Simulation summary

DFT (LDA) predicts that the (11-20) surface of In2AlP2As (P3m1) (4.2 Å film) has an IP of 5.72 eV.
DFT-r2SCAN gives a (10-11)-oriented surface of hexagonal La<sub>2</sub>O<sub>2</sub>S (P-3m1, No. 164) (12.4 Å slab) an IP of 4.98 eV.
DFT-PBEsol gives a (11-20)-oriented surface of rhombohedral NaNbO<sub>3</sub> (R3c, No. 161) (8.2 Å slab) an IP of 6.86 eV.
r2SCAN+D3(BJ) gives a neutral Te vacancy defect (next to 3 Bi and 3 Sb) in a sheet of BiSbTe<sub>3</sub> (35-atom host supercell) an IP of 4.94 eV.
HSE06@PBE gives a two-dimensional crystal of monoclinic BiSb<sub>3</sub>Se<sub>4</sub>Te<sub>2</sub> (Pm, No. 6) (2 layers thick) an IP of 5.37 eV.
DFT-PBE gives a (010)-oriented surface of H-LaBO<sub>3</sub> (P2<sub>1</sub>/m, No. 11) (10.3 Å slab) an IP of 6.39 eV.
PBEsol+D3(BJ) gives a two-dimensional crystal of rhombohedral Sb<sub>2</sub>Te<sub>3</sub> (R-3m, No. 166) (layer count 1) an IP of 4.96 eV.
HSE03 predicts that a (110)-oriented surface of β-ThCl<sub>4</sub> (11.9 Å slab) has an IP of 8.97 eV.
DFT-PBE predicts that the (100) surface of HfZrO4 (Pmmn) (3.6 Å film) has an IP of 6.06 eV.
DFT-PBE predicts that a (010)-oriented surface of orthorhombic SrCaSn (Pnma, No. 62) (10.3 Å slab) has an IP of 2.98 eV.
DFT-PBE gives the (11-20) surface of BeMgO2 (P3m1) (4.5 Å film) an IP of 5.46 eV.
HSE06@PBE predicts that a two-dimensional crystal of monoclinic BiSbSeTe<sub>2</sub> (C2/m, No. 12) (2 layers thick) has an IP of 4.99 eV.
DFT-r2SCAN predicts that a two-dimensional crystal of Na<sub>2</sub>ReI<sub>4</sub>Br<sub>2</sub> has an IP of 6.53 eV.
DFT-PBEsol gives the (11-20) surface of InGaSb2 (P3m1) (9.1 Å film) an IP of 4.83 eV.
DFT-HSE06 gives the (11-20) surface of SrCeO3 (P3m1) (3.8 Å film) an IP of 5.34 eV.
PBE+D3(BJ) gives a sheet of 4H-CdI2 (P63mc) (2 layers) an IP of 6.25 eV.